Calculated properties

| Formula | Symmetry | Theory | Remark | ΔE_mix vs. Cmmm Ni5In3 and Cmmm Ni5Sn3 [meV/atom] |
|---|---|---|---|---|
| intermetallic Ni10InSn5 | Immm | HSE | doubtful: the cell and its end members may not have kept one structure | -2.692 |